formula & symmetry & case & theory & remark & result \\
\hline
SiC & F-43m & interstitial Na at the C core of the Lomer edge dislocation, Burgers vector 1/2⟨110⟩, line along ⟨110⟩, glide plane (001), core structure: 5/7 ring, one defect per 12.3 Å of line & HSE06 on r2SCAN geometries & the same calculation in r2SCAN missed its lab check in Si; the crystal between the cell's cores is strongly sheared & E$_{b}$ to the dislocation (q = +1, E$_{b}$ > 0 attractive) 4.83 eV \\
cubic silicon & No. 227 & interstitial N at the Frank partial of vacancy type, Burgers vector 1/3⟨111⟩, line along ⟨110⟩, fault plane (111), core structure: 5/7 ring, with every atom fourfold, one defect per 15.4 Å of line & DFT-r2SCAN & this method missed its lab check & segregation energy to the dislocation with E$_{F}$ at VBM + 0.15 eV, sign chosen so that positive means attraction 2.41 eV; segregation energy to the dislocation with E$_{F}$ at VBM + 0.54 eV, sign chosen so that positive means attraction 2.48 eV \\